## surface reaction N2H4(ads) → 2 NH2(ads) on Ir(111) with 1.9 preadsorbed Cp ligands per nm², surface cell area 1.61 nm²
RPBE//rev-vdW-DF2 results
remark: not checked against measurements; the layer rearranges into a lower form than its reference; the layer has a lower arrangement that the search missed
reaction energy (each species adsorbed separately): -0.71 eV

## monoclinic HfO2, Fe_i, 300 K, defect conc. 1E20/cm3, q = +2, 2 unpaired e⁻, relaxation-time approx., excl. free-carrier scattering
r2SCAN + T-matrix and Boltzmann transport results
remark: this method missed its lab check on dopants that give free carriers; the defect's scattering is probably a little low; leaves out scattering by the defect's spin or reorientation; the host's anharmonic force constants fit less well than usual
phonon frequency (below which 50% of the heat is carried): 2.1 THz
phonon mean free path (below which 50% of the heat is carried): 41 nm

## In-Ga-O in the amorphous phase (In:Ga at. ratio 2:1), In atom (with a share of the trapped electrons; neighbours O at 2.15, 2.21, 2.34 and 2.45 Å; nearest metal Ga at 3.07 Å; 3.48 Å from the defect) at an O vacancy holding one H (charge -1; as H on metal; the missing O was bonded to 2 In and 1 Ga; nearest metals Ga at 1.8 Å, In at 2.0 Å, In at 2.4 Å, In at 3.4 Å and In at 3.5 Å)
r²SCAN results
remark: not checked against measurements; a learned potential made the glass; it may ionize in a larger cell; metals trap two of the electrons, and in HSE06 such forms are almost never as stable as charge +1; includes a lasting rearrangement of the glass; without the cell's charged background, about 0.2 eV higher per unit of positive charge; with the core hole its sign may differ
initial-state In 1s binding-energy shift (relative to its element's mean in the defect-free film): 0.19 eV
initial-state In 1s binding-energy shift (relative to the same atom without the defect): 0.18 eV

## zinc-blende GaP, Va_Ga-Te_P, lowest-energy structure taken separately for each charge
HSE06 results
remark: not checked against measurements
change in formation energy at a hydrostatic volume change of -1.5% (charge -2, Fermi level at the valence band top): -17 meV
change in formation energy at a hydrostatic volume change of +1.5% (charge -2, Fermi level at the valence band top): 3 meV
change in formation energy at -2% biaxial strain in the (001) plane in the most favourable orientation (charge -2, Fermi level at the valence band top): -213 meV
change in formation energy at +2% biaxial strain in the (001) plane in the most favourable orientation (charge -2, Fermi level at the valence band top): -295 meV
change in formation energy at -1% strain under uniaxial stress along [110] in the most favourable orientation (charge -2, Fermi level at the valence band top): -138 meV
change in formation energy at +1% strain under uniaxial stress along [110] in the most favourable orientation (charge -2, Fermi level at the valence band top): -80 meV

## 4H-SiC (P6_3mc, No. 186), vanadium replacing Si paired with a C antisite on the Si site, 4H polytype, charge 0, spin 1/2, on the quasi-cubic site of Si and the quasi-cubic site of Si, about C1 symmetry, nucleus: Si with 4 C at 1.87 to 1.89 Å, 3.15 Å from the atom with the most spin
HSE06 results
remark: the isotropic part lacks core polarization
principal ²⁹Si hyperfine value (smallest in size): -21.0 MHz
principal ²⁹Si hyperfine value (middle in size): -21.4 MHz
principal ²⁹Si hyperfine value (largest in size): -26.7 MHz

## SiMe3(NMe2) adsorbed on bare tetragonal SrTiO3(001), SrO-ended, coverage 0.83 per nm², intact
r2SCAN+rVV10 results
remark: not checked against measurements; the real surface's reconstruction is left out
adsorption energy (negative if bound): -1.05 eV

## the reaction NiCp(NO)* → Ni(cyclo[CCHCHCHCH])(NO)* + H* on Si-terminated NiSi2(111) precovered with 7.8 Cl per nm², 1.15 nm² cell
rev-vdW-DF2 results
remark: this method missed its lab check on clean surfaces' barriers; the surface itself rearranges; the layer rearranges into a higher form than its reference, and a lower one may exist; it binds differently on the clean surface
energy of the transition state less that on the clean surface, both relative to the gas: 2.24 eV

## CH2CHCHCCH2 adsorbed on Al/Cu-terminated η2-CuAl(001) (axes b < c < a)
optB88-vdW//rev-vdW-DF2 results
remark: the same calculation in rev-vdW-DF2 missed its lab check on binding energies
harmonic free energy of adsorption at 10 Pa (200 °C): -1.19 eV
harmonic free energy of adsorption at 10 Pa (300 °C): -0.89 eV
harmonic free energy of adsorption at 10 Pa (400 °C): -0.58 eV

## substitutional nitrogen (N_O) near the interface in an amorphous HfO2-on-In3GaZn2O8 stack, both layers amorphous, d_int = 2.6 Å (in a-In3GaZn2O8, from interface #1)
TASK results
remark: one site in one model; shallow levels aren't counted; includes a wider rearrangement of the stack; a more oxidized form may be more stable; its depth differs with its charge
stable charge with the Fermi level at the VBM of amorphous In3GaZn2O8: 5 e
stable charge with the Fermi level at the CBM of amorphous In3GaZn2O8: -1 e

## zinc-blende CdTe, Zn_Cd, zero net charge
PBEsol (partly with r2SCAN force constants) + T-matrix results
remark: not checked against measurements; a lower structure may have been missed; this charge state may not be the stable one
lowest resonant phonon-scattering frequency (sharp or broad, from the scattering phase shifts): 1.6 THz

## a rearranged form of fluorinated hexagonal La2O3(0001), with F, after adsorbing 5.0 HF per nm², 1.20 nm² cell
HSE06//r2SCAN+rVV10 results
remark: a rebuilt layer, which a real surface needn't reach
shift of the vacuum level from the unmodified surface (against the potential deep in the slab): -0.51 eV

## Ga-Zn-O in the amorphous phase (Ga:Zn at. ratio 2:1), H atom (of a hydroxyl; nearest O at 0.990 and 1.78 Å; its O has Ga at 1.92 Å (which has 4 O), Ga at 1.94 Å (5 O)) at interstitial H (charge +1; as a hydroxyl; nearest metals Ga at 2.4 Å, Ga at 2.4 Å, Ga at 2.6 Å, Ga at 2.9 Å and Ga at 2.9 Å)
LAK on r2SCAN geometries results
remark: such values missed their lab check, which had only other elements; a learned potential made the glass; includes a lasting rearrangement of the glass
quadrupole coupling C_Q of ²H: 0.215 MHz
field-gradient asymmetry η: 0.10

## near-interface O vacancy in HfO2/GaAs(110), 0.8 Å into the amorphous HfO2 from interface 1, the upper (110) face of GaAs against HfO2, at a site bonded to 1 Ga + 2 Hf
HSE06 results
remark: one site in one model
net spin moment (charge state -2): 0.00 μB
shortest distance across the vacancy, Ga-Hf (charge state -2): 2.89 Å

## gas-phase ligand exchange Mo(CH2CHCH2)Cp(CO)2 + Al(C2H5)3 → Mo(C2H5)Cp(CO)2 + Al(CH2CHCH2)(C2H5)2
ωB97M-V//ωB97X-D3(BJ) results
remark: not checked against measurements
activation enthalpy at 298 K (from separated reactants, singlet path): 102.2 kJ/mol

## InN (P63mc) with Ge on 6.25% of the In sites (2.0×10²¹ cm⁻³), periodic array of neutral dopants, at the undoped r2SCAN lattice, no spin-orbit coupling
LAK on r2SCAN geometries results
remark: the same calculation in HSE06 missed its lab check
Fermi level above the valence band edge: 2.195 eV
rise of the absorption edge: 2.106 eV
optical effective mass of the electrons: 0.561 m_e
unscreened plasma energy: 2.22 eV

## substitutional P on the W site in amorphous WSi2, average over sites
RPBE on r2SCAN geometries results
remark: not checked against measurements; a learned potential made the glass; sites were chosen for an easy hop of the host's atom
barrier to hop into a neighbouring W vacancy: 0.91 eV

## amorphous phase of In-Ga-Zn-O with 2:3:1 cation stoichiometry, O atom (neighbours Ga at 1.89 Å (which has 4 O), Zn at 2.02 Å (4 O), Zn at 2.04 Å (4 O), In at 2.13 Å (5 O); 2.64 Å from the defect) at an O vacancy (charge +2; the missing O was bonded to 2 In and 2 Ga; nearest metals Ga at 2.2 Å, In at 2.4 Å, In at 2.5 Å, Ga at 3.0 Å and Ga at 3.3 Å), 1 eV line broadening, absolute energy scale set by the measured peak of ZnO
r2SCAN with half a core hole results
remark: not checked against measurements; a learned potential made the glass
peak cross-section of the O K-edge absorption (1st of 2 peaks): 1.44 Mb
peak cross-section of the O K-edge absorption (2nd of 2 peaks): 0.46 Mb

## defective SrHfO3 in the perovskite structure with 1 O vacancy and 2 Hf-site Er per 8 f.u., minimum-energy configuration among those sampled, fully optimized, Pm symmetry, a ≤ b ≤ c in pseudocubic notation, monodomain, clamped-cell response at 0 K
LDA results
remark: the same calculation in r2SCAN+rVV10 missed its lab check
lowest principal static permittivity: 23.0
middle principal static permittivity: 25.3
highest principal static permittivity: 30.9

## interstitial H in amorphous Ga-Sn oxide (Ga:Sn = 1:1), mean over sites
DD-PBE0 results
remark: a learned potential made the glass; leaves out levels buried in the valence band, so may be too shallow
filled Kohn-Sham level of H relative to the conduction band minimum (charge -1): -2.93 eV

## α-cristobalite SiO2(101) with 4.9 single silanols per nm², band of the bend of OH bonded to Si (mixed with the Si-O stretch of OH bonded to Si; motion of the slab's own bonds; the 3rd highest in wavenumber of 3 such; one mode per cell) at the reacting site after the step O-H* + HfCp(NMe2)3 → O-Hf(C5H5)(NMe2)2* + HNMe2, 1.6 nm² cell
r2SCAN+rVV10 results
remark: such values missed their lab check in r2SCAN+rVV10; the product may have lower forms
harmonic wavenumber: 986 cm-1

## freestanding Hf0.5Zr0.5O2 membrane with (101) faces and 6 cation layers, derived from the tetragonal P42/nmc polymorph, (hkl) relative to a 3.6 Å × 3.6 Å × 5.2 Å cell, planes alternately Hf and Zr, adsorbate-free, 1 Ca on Hf sites with 1 V_O per 45 Å² cell, dopants one cation layer below the surface
r2SCAN+rVV10 results
remark: not checked against measurements; the doped film is only metastable; the k-mesh can miss a band edge
ionisation energy (face near the dopants): 6.21 eV
ionisation energy (far face): 7.14 eV
electron affinity (face near the dopants): 1.97 eV
electron affinity (far face): 2.90 eV
calculated band gap (counting any surface states): 4.24 eV

## rutile SnO2 (P42/mnm), Bi on Sn's site, charge 0, spin 1/2, about D2h symmetry, nucleus: Sn with 6 O at 2.06 to 2.07 Å, 5.73 Å from the atom with the most spin, mean of 8 alike
PBEsol on HSE06 geometries results
remark: the isotropic part lacks core polarization
isotropic ¹¹⁹Sn hyperfine coupling a: -106 MHz
axial ¹¹⁹Sn hyperfine coupling b (A∥ = a + 2b): -0.34 MHz

## zinc-blende ZnTe, Sr_Zn, best-case growth conditions for incorporation, μ_Sr = -2.98 eV and μ_Zn = 0 eV with the elemental standard states as zero
r2SCAN+rVV10 with HSE06 band edges results
remark: not converged with the cell's size; not checked against measurements
formation energy with Fermi level at valence band top (charge 0): 1.98 eV
formation energy with Fermi level in mid gap: 1.98 eV

## CaO (Fm-3m, No. 225)
r²SCAN results
Bader charge of Ca (on the site beside 6 O): 1.52 e
Bader charge of O (on the site beside 6 Ca): -1.52 e